First-principles data

crystal; space group; functional; volume [Å³ per atom]
BiSbAlS4Br; Cm; rVV10; 24.2